Calculated properties

reaction Ir(EtCp)(cod)* → Ir(cyclo[C(CHCH3)CHCHCHCH])(cod)* + H* on Al/Ir-terminated IrAl(110), cod: 1,5-cyclooctadiene by harmonic transition-state theory on RPBE//rev-vdW-DF2 (remark: an adsorbate's ring lies on the surface, and has nearly left its metal) => log10 of the backward rate constant in s⁻¹ (300 °C, per site at unit coverages) 4.2
gas-phase reaction WO2Cl2 + HN(CH3)2 → WO2(N(CH3)2)Cl + HCl by ωB97X-D3(BJ) => reaction entropy at 298 K and 1 bar -19.1 J/(mol K), zero-point contribution to the reaction enthalpy -12.1 kJ/mol
the reaction Al(Me-amd)I2* → AlI2* + Me-amd* on Al-terminated NiAl(100), Me-amd: N,N'-dimethylacetamidinate by harmonic transition-state theory on rev-vdW-DF2 (remark: this method missed its lab check on barriers; a bond is so stretched that an adsorbate may be little more than its pieces; the surface itself rearranges; only an estimate, as no saddle converged; further bonds break past the saddle) => log10 of the forward rate constant in s⁻¹ (200 °C) 1.2, log10 of the forward rate constant in s⁻¹ (300 °C) 3.1, log10 of the forward rate constant in s⁻¹ (400 °C) 4.4
WSe2, 6 layers, AbA/CaC/BcB/CaC/AbA/BcB stacking, stacking sequence read from the bottom up, capital letters denote anions by HSE06 on r²SCAN+rVV10 geometries (remark: not checked against measurements) => share of the conduction band minimum on layer 5 from the bottom 9 %, share of the conduction band minimum on layer 6 from the bottom 2 %
dissociation step CO(a) → C(a) + O(a) on Ru(0001) with a pre-existing adlayer of 11.8 F atoms per nm², 1.02 nm² of surface per periodic cell by rev-vdW-DF2 (remark: the barrier may be far too high, as the path may not begin at the reactant's lowest pose) => C-O distance in the transition state (breaking bond) 1.92 Å, magnitude of the transition state's imaginary frequency (rigid slab) 416 cm-1, net Bader charge on the adsorbate in the transition state -0.90 e, zero-point correction to the forward barrier -0.07 eV
the aqueous oxidation of the Si-Si bond of SiH(SiH3)F-SiH3 (a cluster model of silicon) by ClO⁻, 3 further explicit waters, etchant at 1 mol/L, multistep oxidation by PBE0-D3(BJ)/SMD//B3LYP-D4 (remark: this method missed its lab check; only the oxidant's O transfer was searched, and its Cl transfer may be much faster) => Gibbs energy barrier at 25 °C (largest rise from the reactants or any minimum reached first) 37.4 kJ/mol, log10 of the Eyring rate per bond in s⁻¹ (25 °C, 1 mol/L of etchant) 6.2
amorphous In-Zn oxide (In:Zn = 2:1), O atom (bonded to 4 In; 2.74 Å from the defect) at interstitial H (charge -1; as H on metal; nearest metals In at 1.9 Å, In at 2.0 Å, Zn at 2.9 Å, In at 3.1 Å and In at 3.1 Å) by HSE06 on r²SCAN geometries (remark: such values missed their lab check; a learned potential made the glass; usually not the lowest form at this charge) => quadrupole coupling C_Q of ¹⁷O 1.73 MHz
oxygen vacancy with 2 incorporated hydrogen atoms near the interface of amorphous HfO2 on amorphous SiO2, at a depth of 1.5 Å in amorphous SiO2 from interface 1 by HSE06 (remark: one site in one model; the passivant doesn't stay bonded at the defect; its depth differs with its charge) => net spin moment (charge state +4) 0.00 μB
OH-terminated α-cristobalite SiO2(101) bearing 4.9 single Si–OH groups per square nanometer, C atom (in a molecule with no bond to the surface; bonded to N and 3 C) of intact adsorbed tBuNHNH2, at a coverage of 0.61/nm² by r²SCAN on r²SCAN+rVV10 geometries => Bader charge of C (ground state) 0.38 e, Bader charge of C (with the core hole, counting its charge) -0.73 e, adsorbate's gain of Bader electrons with the core hole (which overstates the charge transfer) 0.06
gaseous WH3Br2 by ωB97M-V//ωB97X-D3(BJ) => ground-state spin multiplicity 2
Al(CH3)2Cl* → Al(CH3)Cl* + CH3* on PF3-precovered (3.0 nm⁻²) Al/Rh-terminated RhAl(110), 1.01 nm² of surface per periodic cell by r²SCAN+rVV10//rev-vdW-DF2 (remark: the same calculation in rev-vdW-DF2 missed its lab check on clean surfaces' barriers) => activation barrier from the adsorbed reactant 0.03 eV, energy of the transition state relative to the gas-phase reactant -1.69 eV, energy of the transition state less that on the clean surface, both relative to the gas 0.15 eV
η2-CuAl(001) (Al/Cu-terminated, axes b < c < a) with an adlayer of O atoms, 1.23 nm² of surface per periodic cell by optB88-vdW//rev-vdW-DF2 (remark: not checked against measurements; lies above a mixture of thinner and denser layers in rev-vdW-DF2) => mean formation energy per adsorbate (2.4 per nm², against O2(g)) -4.01 eV
CH2CHNCCH2 on Co/Si-terminated CoSi2(110) by detailed balance with unit sticking on r²SCAN+rVV10//rev-vdW-DF2 (remark: the same calculation in rev-vdW-DF2 missed its lab check on binding energies; the surface itself rearranges) => log10 of the desorption rate constant in s⁻¹ (200 °C) -15.2, log10 of the desorption rate constant in s⁻¹ (300 °C) -8.9, log10 of the desorption rate constant in s⁻¹ (400 °C) -4.6
the aqueous equilibrium [Co(CH2N5)2(H2O)4] ⇌ [Co(CH2N5)2(OH)(H2O)]⁻ + 2 H2O + H⁺, ligand, in any protonation state: 5-aminotetrazolate by ωB97M-V/SMD//B3LYP-D4 with no outer waters and a literature proton hydration energy (remark: this method missed its lab check; the method's mean absolute error on like measurements is 4.1 log units) => pKa at 25 °C 7.8, standard Gibbs energy of reaction at 25 °C 44.3 kJ/mol
second transition state in the aqueous cleavage of the Si-O bond of SiH(CH3)2-OSiH3 (a cluster model of a silylated oxide or low-k film) by F⁻, 3 further explicit waters, etchant at 1 mol/L, associative path; at this point: Si-O breaks by B3LYP-D4/C-PCM => Si-O distance (bond to the leaving group) 2.847 Å, magnitude of the imaginary frequency 42 cm-1
HfO2 (space group Pca2_1), C–C complex (C_O–C_O), charge -1, spin 1/2, on the O site with 4 Hf at a mean 2.18 Å and the O site with 4 Hf at a mean 2.18 Å, about C1 symmetry, nucleus: C with 1 C at 1.48 Å and 4 Hf at 2.18 to 2.52 Å, part of the defect and with the most spin by r²SCAN on HSE06 geometries (remark: the electron may be partly the host's own; in a test radical the isotropic part was over 25% off the all-electron value) => isotropic ¹³C hyperfine coupling a 55.1 MHz, axial ¹³C hyperfine coupling b (A∥ = a + 2b) 38.6 MHz
gas-phase dissociation CoH(cod) → Co(cod) + H, cod: 1,5-cyclooctadiene by ωB97M-V//ωB97X-D3(BJ) (remark: not checked against measurements; a ground state's spin is unsure; spin-contaminated) => bond dissociation energy at 0 K 2.81 eV
wurtzite Zn0.67Mg0.33O(0001) film sandwiched between Si-terminated NiSi2(111) electrodes under short-circuit conditions, 8 cation planes, ordered alloy, rarer cation in zigzag chains, NiSi2 (fluorite structure) strained to fit, abrupt single-domain slab by r²SCAN+rVV10 (remark: this method missed its lab check; carriers spilled into the film in r2SCAN+rVV10, so barriers and fields reflect a pinned band edge, not the interface; includes any change in the interface's bonding) => change in the electron barrier on polarization switching (pointing away from the electrode minus toward it) 0.00 eV, effective screening length 0.000 Å
initially clean Al(111) with 4.8 Br atoms added per nm², recoil ejection of Br from the surface, 0.83 nm² slab at 0 K, outermost Br launched along the outward normal, 1 bond to substrate Al by r²SCAN molecular dynamics (remark: this method missed its lab check on differences between elements' cohesive energies; from the kinematics of one elastic head-on hit from behind, so not a sputtering threshold) => minimum He ion energy to give the threshold recoil 21.2 eV, minimum Ne ion energy to give the threshold recoil 5.98 eV, minimum Ar ion energy to give the threshold recoil 4.33 eV, minimum Kr ion energy to give the threshold recoil 3.85 eV, minimum Xe ion energy to give the threshold recoil 4.09 eV, minimum electron energy to give the threshold recoil 125 keV
dimerized 2×1 (100) surface of Si0.5Ge0.5 with one hydrogen atom chemisorbed on each dimer atom, band of the symmetric N-C stretch of CH3 bonded to N (3 modes per cell) at the reacting site after the step Si-H* + Hf(NMe2)4 → Si-Hf(NMe2)3* + HNMe2, cell covering 1.2 square nanometres by rev-vdW-DF2 (remark: not checked against measurements; one random arrangement of the alloy; the product may have lower forms) => infrared intensity (per cell, field normal to the surface) 13 km/mol
surface reaction Al(CH2CHCH2)(C2H5)2_ads → Al(CH2CHCH2)(C2H5)_ads + C2H5_ads on Ni2Al3(10-11), Al termination by optB88-vdW//rev-vdW-DF2 (remark: the same calculation in rev-vdW-DF2 missed its lab check; the barrier may be too low, as DFT didn't follow the whole path) => activation barrier from the adsorbed reactant 0.30 eV, energy of the transition state relative to the gas-phase reactant -2.09 eV
amorphous Ga-Zn oxide (Ga:Zn = 2:1), O atom (bonded to 2 Ga and 1 Zn; 2.57 Å from the defect) at an O vacancy (charge 0; the missing O was bonded to 2 Ga and 2 Zn; nearest metals Zn at 2.1 Å, Ga at 2.2 Å, Ga at 2.2 Å, Zn at 2.3 Å and Ga at 3.5 Å) by r2SCAN (remark: such values missed their lab check; a learned potential made the glass) => quadrupole coupling C_Q of ¹⁷O 5.34 MHz, field-gradient asymmetry η 0.40
AlN, Be–Sc complex (Be_Al–Sc_Al), charge +1, spin 1, about C1 symmetry, nucleus: Sc with 4 N at 2.02 to 2.14 Å, part of the defect, 3.77 Å from the atom with the most spin by HSE06 => net spin on the atom (in its Voronoi cell) 0.063 electrons, net s spin on the atom (in its PAW sphere) 0.005 electrons, net p spin on the atom (in its PAW sphere) 0.024 electrons, net d spin on the atom (in its PAW sphere) 0.058 electrons
decomposition of Si3H8* to SiH3SiH2SiH2* + H* over silicon-terminated NiSi2(111) with preadsorbed chlorine (8.7 atoms/nm²), 1.15 nm² of surface per periodic cell by harmonic transition-state theory on r²SCAN+rVV10//rev-vdW-DF2 (remark: the same calculation in rev-vdW-DF2 missed its lab check on clean surfaces' barriers; the surface itself rearranges; the layer rearranges into a higher form than its reference, and a lower one may exist) => log10 of the forward rate constant in s⁻¹ (200 °C) -5.1, log10 of the forward rate constant in s⁻¹ (300 °C) -2.1, log10 of the forward rate constant in s⁻¹ (400 °C) -0.1, log10 of the backward rate constant in s⁻¹ (300 °C, per site at unit coverages) 5.9, log10 of the reaction probability per collision from the gas (300 °C, if the layer doesn't block it) -15.5